{"compound": "clean Ge(001)-2×1", "system": "reaction PH3(g) → PH2* + H* (dissociative adsorption) at the two atoms of one dimer (bare Ge and bare Ge), 2.56 nm² cell", "method": "r2SCAN+rVV10", "P-Ge distance at the transition state (a bond that the reaction forms) [Å]": 2.36, "H-Ge distance at the transition state (a bond that the reaction forms) [Å]": 1.94, "P-H distance at the transition state (a bond that the reaction breaks) [Å]": 1.64, "lower bound on the transition state's imaginary frequency [cm-1]": 885}
{"compound": "2×1 reconstruction of the Si0.5Ge0.5 (100) surface terminated with one chlorine per dimerized atom", "system": "reaction PCl3 → PCl2* + Cl* (opening one of the surface's Si-Ge bonds), cell footprint 1.22 nm²", "method": "r2SCAN+rVV10", "remark": "one random arrangement of the alloy", "P-Ge distance at the transition state (a bond that the reaction forms) [Å]": 2.87, "Cl-Si distance at the transition state (a bond that the reaction forms) [Å]": 2.14, "P-Cl distance at the transition state (a bond that the reaction breaks) [Å]": 2.66, "Ge-Si distance at the transition state (a bond that the reaction breaks) [Å]": 3.13, "lower bound on the transition state's imaginary frequency [cm-1]": 135, "zero-point correction to the transition-state energy (relative to the separated reactants) [eV]": 0.00}